First-principles data

Task: estimate the r²SCAN result for Ba₃ScIrO₆ [#167].
Answer: avg. Bader vol. (Ba) 22.5 Å³, avg. Bader vol. (Sc) 9.1 Å³, avg. Bader vol. (Ir) 13.2 Å³ and avg. Bader vol. (O) 13.4 Å³

Task: estimate the r²SCAN result for Pd₃Pt₃Au₂ [#12].
Answer: avg. Bader vol. (Pd) 14.5 Å³, avg. Bader vol. (Pt) 16.4 Å³ and avg. Bader vol. (Au) 16.4 Å³

Task: estimate the r2SCAN+rVV10 result for KNa₂IrCl₆ [#146].
Answer: avg. Bader vol. (K) 20.5 Å³, avg. Bader vol. (Na) 9.4 Å³, avg. Bader vol. (Ir) 15.0 Å³ and avg. Bader vol. (Cl) 31.9 Å³

Q: What does r²SCAN give for RhAu5 [Amm2]?
A: The avg. Bader vol. (Rh) is 15.4 Å³ and the avg. Bader vol. (Au) is 17.3 Å³.

Task: estimate the r2SCAN+rVV10 result for Ba₃SrBi₂S [#71].
Answer: avg. Bader vol. (Ba) 32.9 Å³, avg. Bader vol. (Sr) 21.6 Å³, avg. Bader vol. (Bi) 71.6 Å³ and avg. Bader vol. (S) 30.7 Å³

Task: estimate the r²SCAN result for HfZrPd₄Zn₂ [#123].
Answer: avg. Bader vol. (Hf) 12.8 Å³, avg. Bader vol. (Zr) 12.9 Å³, avg. Bader vol. (Pd) 19.3 Å³ and avg. Bader vol. (Zn) 13.2 Å³

Q: What does r2SCAN+U give for V₆O₁₁F [#1]?
A: The avg. Bader vol. (V) is 7.1 Å³, the avg. Bader vol. (O) is 11.6 Å³ and the avg. Bader vol. (F) is 11.0 Å³.

Q: What does r²SCAN give for Fe₃Ni₄Pd [#51]?
A: The avg. Bader vol. (Fe) is 10.7 Å³, the avg. Bader vol. (Ni) is 11.5 Å³ and the avg. Bader vol. (Pd) is 14.9 Å³.